reaction MoO2I2(g) + Si2H6(g) → Mo(s) + 2 SiO(g) + 3 H2(g) + 2 I(g) by CCSD(T) with measured sublimation enthalpies -> ΔrH(298 K) 4.07 eV
the reaction Ru(MeCp)2(g) + 24 N2O(g) → Ru(s) + 12 CO2(g) + 7 H2(g) + 24 N2(g) by ωB97M(2) with measured sublimation enthalpies (remark: the same calculation in ωB97M-V missed its lab check) -> ΔrH(298 K) -70.46 eV